At the DFT (r2SCAN) level, tetragonal Sc₂CoPtC in P4/mmm shows a 450 nm reflectance of 43 %, a 550 nm reflectance of 50 %, a 633 nm reflectance of 52 % and a 650 nm reflectance of 53 %.
According to r2SCAN+U, tetragonal Ba₄UTi₃O₁₂ in I4/mmm has a minimum titanium–oxygen bond distance d_min of 1.96 Å, a minimum uranium–oxygen bond distance d_min of 2.12 Å and a minimum barium–oxygen bond distance d_min of 2.90 Å.